crystal; space group; system; functional; remark; result
Nb2W2Mo3; C2/m; -; GGA-PBEsol; -; calculated energy band gap 0.00 eV
A15 Ta3Au; Pm-3n; Sc_Ta center, with 8.33% scandium; HSE; -; mean density of states in a window of roughly ±0.4 eV centred on E_F 0.760 states/eV per atom
Mn2CoGa; F-43m; Ge_Ga center, 1 out of 8; PBEsol+DMFT; -; "maximum dynamically screened moment of a d shell in the paramagnetic state 3.296 μ_B; largest equal-time local magnetic moment of any d shell 3.516 μ_B"
Sr2NiCu(11-20) surface; R3m; t_film = 6.2 Å; HSE; -; work function 2.92 eV
Ti3NbAl8; Cm; -; MS-PBEl; -; mean density of states in a window of roughly ±0.4 eV centred on E_F 0.419 states/eV per atom
Ni5InTe; P4/mmm; H_i⁰ center, 28-atom simulation cell; LDA; -; mean density of states in a window of roughly ±0.4 eV centred on E_F 0.633 states/eV per atom
Mn5Al8; R3m; Ni_Mn center (next to 8 Al and 4 Mn), 1 out of 10; r²SCAN; -; "mean density of states in a window of roughly ±0.4 eV centred on E_F 0.459 states/eV per atom; degree of spin polarisation around E_F -23.31 %; total magnetic moment per cell 25.88 μ_B; maximum site-projected spin moment 3.406 μ_B"
WCo3(100) surface; Pmmn; t_film = 8.1 Å; GGA-PBEsol; -; surface energy σ 3.09 J/m2
AlB2N3; Pm; neutral N vacancy (site 2 of 6), 48-atom cell; LDA; -; "total magnetic moment per cell 1 μ_B; maximum site-projected spin moment 0.326 μ_B"
Mo2CoNi; P4/mmm; V_Co⁰ center, 32-atom supercell, elemental reference states; r²SCAN; -; defect formation energy 2.04 eV
NaMoCl6; R-3; Na_Mo⁰ center, 32-atom simulation cell; r²SCAN; -; "mean outward displacement of first-shell atoms from the defect site 0.422 Å; maximum atomic displacement in the host lattice 0.425 Å"
BaSn5Te6(010) surface; C2/m; t_film = 13.6 Å; r²SCAN; -; surface energy σ 0.26 J/m2
Y2Sc3AlN6; Pm; V_Y⁰ center (site 1 of 2), 24-atom simulation cell; r²SCAN; -; "calculated largest gap near E_F 1.241 eV; calculated electronic gap between occupied and empty levels 0.000 eV"
Mo2V2S7Se; P3m1; v_S⁰ center (site 6 of 7), 36-atom supercell, elemental reference states; MACE-MPA-0 (machine-learned potential); doubtful: it includes the strain energy of another functional's geometry; defect formation energy 2.23 eV
HfPd6In; P4/mmm; -; r²SCAN; -; cell volume per atom 15.9 A^3/atom
ZrTiNi4Si12; C2/m; -; r²SCAN; -; "power reflection coefficient at 589 nm 51.08 %; real part of the complex refractive index at 589 nm 3.696; imaginary part of the refractive index at 589 nm 2.858; real part of the complex refractive index at 193 nm 1.695; imaginary part of the refractive index at 193 nm 2.737"
Ba3RuN3(0001) surface; P6_3/m; t_film = 10.9 Å; GGA-PBEsol; -; ionization potential 2.37 eV
Ca5InGa2; Fmmm; V_Ca⁰ center (14-fold site), 32-atom supercell, elemental reference states; r²SCAN; -; defect formation energy 1.45 eV
YHfCo4; F-43m; Co_Hf⁰ center, 24-atom simulation cell; r²SCAN; doubtful: two programs disagree under PBEsol; total magnetic moment per cell 19.85 μ_B
HfSeTe; P1; V_Hf⁰ center (site 1 of 5), 30-atom simulation cell; LDA; -; mean density of states in a window of roughly ±0.4 eV centred on E_F 0.293 states/eV per atom
MgPd3P; -; (010)-oriented film, around 8 Å in thickness, indices relative to the ordered structure's axes; r²SCAN; -; mean density of states in a window of roughly ±0.2 eV centred on E_F 0.487 states/eV per atom
NbCoAl; Amm2; neutral Co-on-Al antisite (next to 4 Al, 2 Co and 6 Nb), 36-atom cell, from the pure elements; HSE; doubtful: it includes the strain energy of another functional's geometry; defect formation energy 1.71 eV
Ba2YbReO6; Fm-3m; -; HSE; -; mean density of states in a window of roughly ±0.4 eV centred on E_F 0.379 states/eV per atom
IrCo2NiGa4; R-3m; (11-20) surface, 6.2 Å film; PET-OMat-S (machine-learned potential); -; surface energy σ 1.14 J/m2